Formula  Symmetry  Case  Theory  Remark  Result
CaAg2  C2/c  -  PBEsol  -  average DOS within approximately ±0.4 eV of the Fermi level 0.392 states/eV per atom
Ca3CoMnO6  R-3c  neutral Co-on-Mn antisite, 44-atom cell  r²SCAN+rVV10  -  net magnetic moment of the simulation cell (spin only) 26 μ_B; highest spin moment of any atom 2.970 μ_B
tetragonal strontium hafnium oxide  -  Re_Hf, 1-in-8 replacement  r²SCAN  -  net magnetic moment of the simulation cell (spin only) 3 μ_B
hafnium titanium nickel germanide HfTiNi2Ge2  Cm  -  r²SCAN  -  average volume per atom 16 Å^3/atom
intermetallic Ru2Rh3Co5  P3m1  Fe_Co (site 5 of 5), 5% Fe doping  r²SCAN  -  lattice parameter a 2.638 Å; lattice parameter c 20.73 Å; average distance from the dopant site to its 12 nearest neighbors 2.616 Å; relative change in mean atomic volume 0.225 %
Ti6TlSnC2  Fm-3m  -  MACE-MPA-0 (machine-learned potential)  -  enthalpy of formation -0.6 eV/atom
intermetallic NbMoCoAl9  P312  Vac_Al^× (site 3 of 4), simulation box of 36 atoms  r²SCAN  -  average DOS within approximately ±0.4 eV of the Fermi level 0.495 states/eV per atom; near-E_F spin polarization -5.48 %; net magnetic moment of the simulation cell (spin only) 6.037 μ_B; highest spin moment of any atom 1.565 μ_B
intermetallic Au7Ag5  C2/m  Pt_Ag (next to 5 Ag and 7 Au), 1-in-15 replacement  r²SCAN  -  lattice parameter a 5.016 Å; unit cell dimension b 8.699 Å; lattice parameter c 9.682 Å; average distance from the dopant site to its 12 nearest neighbors 2.888 Å; relative change in mean atomic volume -0.402 %
intermetallic CaMgAg4Au  I-4m2  -  HSE06  -  average volume per atom 20 Å^3/atom
intermetallic YRh2Sn  I4/mmm  -  TM  -  average DOS within approximately ±0.2 eV of the Fermi level 0.403 states/eV per atom; mean magnitude of the group velocity on the Fermi surface 5.360 10⁵ m/s
Ti3VN4  Cmmm  -  r²SCAN  -  lattice parameter a 5.938 Å; unit cell dimension b 8.415 Å; lattice parameter c 2.979 Å; density 5.591 g/cm^3; average distance from each atom to its closest neighbor 2.101 Å; average bond length from V to its 6 closest atoms 2.101 Å
famatinite Cu3SbS4  I-42m  Bi substituting for Sb, 1 in 4  HSE06  -  ΔE_sub 0.8 eV
intermetallic MgAu2Ga  P63/mmc  (10-10) surface plane, 7.6 Å thick film  r²SCAN  doubtful  average DOS within approximately ±0.2 eV of the Fermi level 0.331 states/eV per atom
Cr2GaC (chromium gallium carbide)  R-3m  (11-20) surface plane, 7.1 Å thick film  HSE06  doubtful  vacuum work function 4.1 eV
Pt4S2Se3Te3  Pm  I_Te (site 2 of 3), 16.7% I doping  r²SCAN  -  average DOS within approximately ±0.4 eV of the Fermi level 0.307 states/eV per atom
Hg4Zn3Cd3S6Te4  Cm  -  PBEsol  -  enthalpy of formation -0.4 eV/atom